{"formula": "Ru2PtNiGe4", "sg": "Pm", "xc": "DFT (PBEsol)", "density of states N(E) averaged over approximately E_F ± 0.4 eV [states/eV per atom]": 0.432}
{"formula": "SnCdO2", "sg": "P4mm", "case": "at 1 GPa", "xc": "rev-vdW-DF2", "remark": "doubtful: the average over energy may be far from the value at the Fermi level itself, and can even change the other way", "density of states N(E) averaged over approximately E_F ± 0.4 eV [states/eV per atom]": 0.309}
{"formula": "La3Ga2Al2Cl", "sg": "Cm", "case": "+0.8% uniaxial strain along [010]", "xc": "DFT (PBEsol)", "density of states N(E) averaged over approximately E_F ± 0.4 eV [states/eV per atom]": 0.436, "strain energy [meV atom⁻¹]": 0.450, "uniaxial stress (+ tensile, − compressive) [GPa]": 0.850}
{"formula": "Ga6SbBi5", "sg": "Pmm2", "case": "uniaxial [100] strain of +0.8%", "xc": "r2SCAN meta-GGA", "density of states N(E) averaged over approximately E_F ± 0.4 eV [states/eV per atom]": 0.075, "strain energy [meV atom⁻¹]": 0.303, "uniaxial stress (+ tensile, − compressive) [GPa]": 0.465}
{"formula": "ordered Ta0.5Nb0.5", "sg": "P4/nmm", "case": "P4/nmm-type order, 25% pairs of dissimilar atoms", "xc": "revPBE", "density of states N(E) averaged over approximately E_F ± 0.4 eV [states/eV per atom]": 1.362}
{"formula": "La3FeAl2O9", "sg": "P4/mmm", "case": "(001)-plane biaxial strain: +1.6%", "xc": "DFT (PBEsol)", "density of states N(E) averaged over approximately E_F ± 0.4 eV [states/eV per atom]": 0.207, "spin polarisation in the vicinity of the Fermi level [%]": -65.25, "strain energy [meV atom⁻¹]": 6.569, "mean biaxial stress (tension positive) [GPa]": 6.053}
{"formula": "Zr2Fe3Ge", "sg": "P63/mmc", "case": "-3.6% biaxial strain in the (0001) plane", "xc": "DFT (PBE)", "density of states N(E) averaged over approximately E_F ± 0.4 eV [states/eV per atom]": 0.580, "spin polarisation in the vicinity of the Fermi level [%]": -4.53, "maximum spin magnetic moment on a single atom [μ_B]": 1.648}
{"formula": "ZrTiGe2", "sg": "Pmma", "case": "-2% biaxial strain in the (001) plane", "xc": "DFT (PBE)", "density of states N(E) averaged over approximately E_F ± 0.4 eV [states/eV per atom]": 0.517, "strain energy [meV atom⁻¹]": 12.01, "mean biaxial stress (tension positive) [GPa]": -5.428}
{"formula": "Ni5AuZn6", "sg": "Pmmm", "case": "uniaxial [100] strain of -0.5%", "xc": "DFT (PBEsol)", "density of states N(E) averaged over approximately E_F ± 0.4 eV [states/eV per atom]": 0.346, "strain energy [meV atom⁻¹]": 0.148, "uniaxial stress (+ tensile, − compressive) [GPa]": -0.422}
{"formula": "NiAs-type CrTe", "case": "antiferromagnetic order between adjacent (10-10) planes", "measured": "CrTe (NiAs type, P63/mmc): ordered moment = 2.45 μB (for Cr)", "xc": "DFT (PBE)", "density of states N(E) averaged over approximately E_F ± 0.4 eV [states/eV per atom]": 0.673, "maximum spin magnetic moment on a single atom [μ_B]": 3.080}
{"formula": "HfWN2", "sg": "P-6", "case": "(0001)-plane biaxial strain: +2.25%", "xc": "PW91", "density of states N(E) averaged over approximately E_F ± 0.4 eV [states/eV per atom]": 0.165}
{"formula": "HfVTi2O8", "sg": "Cmmm", "case": "uniaxial [100] strain of +0.8%", "xc": "vdW-DF-C09", "remark": "doubtful", "density of states N(E) averaged over approximately E_F ± 0.4 eV [states/eV per atom]": 0.274, "spin polarisation in the vicinity of the Fermi level [%]": 90.49}
{"formula": "RuFe2Pd", "sg": "P4/mmm", "case": "at 2 GPa", "xc": "DFT (PBEsol)", "remark": "doubtful", "density of states N(E) averaged over approximately E_F ± 0.4 eV [states/eV per atom]": 1.243, "maximum spin magnetic moment on a single atom [μ_B]": 2.812}
{"formula": "TaSi7C8", "sg": "R3m", "case": "+0.8% uniaxial strain along [0001]", "xc": "DFT (PBE)", "remark": "doubtful: the average over energy may be far from the value at the Fermi level itself, and can even change the other way", "density of states N(E) averaged over approximately E_F ± 0.4 eV [states/eV per atom]": 0.145}
{"formula": "LuLa4Sc3Si4", "sg": "C2/m", "case": "uniaxial [001] strain of -0.5%", "xc": "DFT (PBE)", "density of states N(E) averaged over approximately E_F ± 0.4 eV [states/eV per atom]": 1.059}
{"formula": "Bi3Sb3Se4S2", "sg": "P3m1", "case": "P = 3 GPa", "xc": "r2SCAN+D3(BJ)", "density of states N(E) averaged over approximately E_F ± 0.4 eV [states/eV per atom]": 0.133}
{"formula": "VCo2NiSi2", "sg": "Pmc2_1", "xc": "revTPSS", "density of states N(E) averaged over approximately E_F ± 0.4 eV [states/eV per atom]": 0.813, "spin polarisation in the vicinity of the Fermi level [%]": 16.53, "maximum spin magnetic moment on a single atom [μ_B]": 0.963}
{"formula": "TaWMo2Se8", "sg": "Pmm2", "xc": "PBE+D3(BJ)", "remark": "doubtful", "density of states N(E) averaged over approximately E_F ± 0.4 eV [states/eV per atom]": 0.273}
{"formula": "PtAu", "sg": "P4/mmm", "xc": "DFT (PBE)", "remark": "doubtful", "density of states N(E) averaged over approximately E_F ± 0.4 eV [states/eV per atom]": 0.797}
{"formula": "HfZr4S10", "sg": "R-3m", "xc": "DFT (PBEsol)", "density of states N(E) averaged over approximately E_F ± 0.4 eV [states/eV per atom]": 0.248}
{"formula": "TaBiP2O10", "sg": "Pm", "xc": "r2SCAN meta-GGA", "remark": "doubtful", "density of states N(E) averaged over approximately E_F ± 0.4 eV [states/eV per atom]": 0.346}
{"formula": "Al4ZrC4", "sg": "P-3m1", "case": "+4.5% shear strain between [11-20] and [0001]", "xc": "r2SCAN meta-GGA", "density of states N(E) averaged over approximately E_F ± 0.4 eV [states/eV per atom]": 0.103, "strain energy [meV atom⁻¹]": 9.269, "stress in shear [GPa]": 5.635}
{"formula": "Si5C7", "sg": "Cm", "case": "(010)-plane biaxial strain: +1%", "xc": "DFT-LDA", "density of states N(E) averaged over approximately E_F ± 0.4 eV [states/eV per atom]": 0.101}
{"formula": "Hf2ZrNbS8", "sg": "P-4m2", "xc": "DFT (PBEsol)", "remark": "doubtful", "density of states N(E) averaged over approximately E_F ± 0.4 eV [states/eV per atom]": 0.316}
{"formula": "SnSi5C4Ge2", "sg": "P3m1", "case": "+3% biaxial strain in the (10-10) plane", "xc": "GFN1-xTB (tight binding)", "density of states N(E) averaged over approximately E_F ± 0.4 eV [states/eV per atom]": 0.137, "strain energy [meV atom⁻¹]": 20.75, "mean biaxial stress (tension positive) [GPa]": 6.741}
{"formula": "SnPt3SSe7", "sg": "P3m1", "xc": "PBE+D3(BJ)", "density of states N(E) averaged over approximately E_F ± 0.4 eV [states/eV per atom]": 0.210}
{"formula": "monoclinic Ag2Te", "case": "+3% shear deformation between [010] and [100]", "xc": "r2SCAN+D3(BJ)", "remark": "doubtful", "density of states N(E) averaged over approximately E_F ± 0.4 eV [states/eV per atom]": 0.040}
{"formula": "ordered Mo0.5W0.5N", "sg": "P-3m1", "xc": "PW91", "density of states N(E) averaged over approximately E_F ± 0.4 eV [states/eV per atom]": 0.460}
{"formula": "Zr2Pt3Se10", "sg": "P-3m1", "xc": "PBE+D3(BJ)", "density of states N(E) averaged over approximately E_F ± 0.4 eV [states/eV per atom]": 0.199}
{"formula": "Ru5CuAl6", "sg": "Cmmm", "case": "uniaxial [001] strain of -3.6%", "xc": "PW91", "density of states N(E) averaged over approximately E_F ± 0.4 eV [states/eV per atom]": 0.493}
{"formula": "MoSeO4", "sg": "P2/m", "case": "P = 2.5 GPa", "xc": "DFT (PBEsol)", "density of states N(E) averaged over approximately E_F ± 0.4 eV [states/eV per atom]": 0.401, "maximum spin magnetic moment on a single atom [μ_B]": 0.955}
{"formula": "Fe5Si3", "sg": "P63/mcm", "case": "-2% biaxial strain in the (0001) plane", "measured": "unstrained Fe5Si3 (Mn5Si3 type, P63/mcm): ordered moment = 1.55 μB (for Fe, other of two inequivalent Fe sites)", "xc": "PW91", "density of states N(E) averaged over approximately E_F ± 0.4 eV [states/eV per atom]": 0.923, "spin polarisation in the vicinity of the Fermi level [%]": -29.61, "maximum spin magnetic moment on a single atom [μ_B]": 1.616}